Crystal	Space group	System	Theory	Remark	Result
intermetallic AgNi$_3$In$_2$	#187	-	PBE	-	density of states within about 0.2 eV of the Fermi energy 0.624 states/eV per atom
rock-salt TaC	#225	-	PW91	-	density of states within about 0.2 eV of the Fermi energy 0.323 states/eV per atom; average electron speed at the Fermi level 9.389 10⁵ m/s
SrPd2Sb2	I4/mmm	at 8 GPa	PBE	-	density of states within about 0.2 eV of the Fermi energy 0.365 states/eV per atom
PtNiGeSi	#26	under +0.75% shear between [001] and [100]	PBEsol	-	density of states within about 0.2 eV of the Fermi energy 0.255 states/eV per atom; elastic strain energy 0.225 meV atom⁻¹; τ 0.704 GPa
hafnium cobalt nickel silicide Hf$_2$CoNiSi$_2$	#160	[0001] axis strained uniaxially by -0.5%	PBEsol	-	density of states within about 0.2 eV of the Fermi energy 1.244 states/eV per atom; degree of spin polarisation around E$_F$ -16.92 %; largest atomic spin magnetic moment 0.269 Bohr magnetons; elastic strain energy 0.215 meV atom⁻¹; axial stress under uniaxial loading (tensile positive) -0.729 GPa
TaWTe4	P-6m2	-	optB88-vdW	-	density of states within about 0.2 eV of the Fermi energy 0.510 states/eV per atom
ZnSiAs$_2$	#123	-	LDA	-	density of states within about 0.2 eV of the Fermi energy 0.442 states/eV per atom
Sb$_2$Ga$_3$P$_5$	#160	-	PBEsol	-	density of states within about 0.2 eV of the Fermi energy 0.277 states/eV per atom
intermetallic CuIn$_4$AuSn$_4$	#5	-	PBE+D3	doubtful: the k-mesh, or the interpolation on it, may be too coarse	density of states within about 0.2 eV of the Fermi energy 0.372 states/eV per atom
η2-AlCu	-	-	PBE+D4	-	density of states within about 0.2 eV of the Fermi energy 0.212 states/eV per atom
CrTaTe4	P2/m	+2% strain along [010], no Poisson relaxation	rev-vdW-DF2	-	density of states within about 0.2 eV of the Fermi energy 0.428 states/eV per atom; degree of spin polarisation around E$_F$ -1.83 %; largest atomic spin magnetic moment 2.706 Bohr magnetons; elastic strain energy 2.560 meV atom⁻¹; axial stress under uniaxial loading (tensile positive) 1.569 GPa
Ni3C	R-3c	-	WC	-	density of states within about 0.2 eV of the Fermi energy 0.669 states/eV per atom
Cd$_2$Sn$_2$S$_3$Te	#47	under 1 GPa	WC	-	density of states within about 0.2 eV of the Fermi energy 0.194 states/eV per atom
strontium silver silicide SrAg$_2$Si$_2$	#139	biaxially strained by +2% in the (001) plane	PBEsol	-	density of states within about 0.2 eV of the Fermi energy 0.314 states/eV per atom; average of the two in-plane principal stresses (tension taken as positive) 2.269 GPa
CSi$_3$	#156	[0001] axis strained uniaxially by +0.5%	GFN1-xTB (tight binding)	-	density of states within about 0.2 eV of the Fermi energy 0.052 states/eV per atom; elastic strain energy 0.375 meV atom⁻¹; axial stress under uniaxial loading (tensile positive) 1.201 GPa
zirconium telluride ZrTe$_2$	#194	-	r2SCAN+rVV10	doubtful	density of states within about 0.2 eV of the Fermi energy 0.227 states/eV per atom